crystal  symmetry  case  theory  calculated energy gap [eV]
CaSr2As2  P-3m1, No. 164  -  HSEsol  1.10
In3GaSe2S2  R3m, No. 160  -1.5% [11-20] uniaxial strain  HSE06+D3(BJ)  1.60